## TiMn2B4 (Immm, #71)
r²SCAN results
mass density: 5.61 g cm⁻³
energy above the lowest-energy combination of other phases: 31 meV/atom
E_coh per atom: 5.84 eV atom⁻¹
total DOS at the Fermi energy: 0.26 per eV per atom

## SrNi2As4 (Fddd, #70)
r²SCAN results
mass density: 5.92 g cm⁻³
energy above the lowest-energy combination of other phases: 81 meV/atom
E_coh per atom: 3.73 eV atom⁻¹
total DOS at the Fermi energy: 0.39 per eV per atom

## CeCrB4 (Pbam)
r²SCAN results
mass density: 6.35 g cm⁻³
energy above the lowest-energy combination of other phases: -15 meV/atom
E_coh per atom: 5.96 eV atom⁻¹
total DOS at the Fermi energy: 0.62 per eV per atom

## tetraphosphorus nonasulfide (P4S9) (P2_1/m, #11), spin-paired calculation
r²SCAN+D4 results
mass density: 1.92 g cm⁻³
experiment: P4S9 (phase not stated): density 2.08 g/cm³